DFT results

Task: estimate the r2SCAN result for orthorhombic FeB (iron monoboride) (Cmcm) ((001) in-plane biaxial strain of +2.4%, no out-of-plane cell relaxation) (remark: without LO-TO splitting).
Answer: top optical phonon 799 cm⁻¹

Task: estimate the HSE06 result for monoclinic NbLa2KO6 (C2/m).
Answer: energy of formation -3.1 eV per atom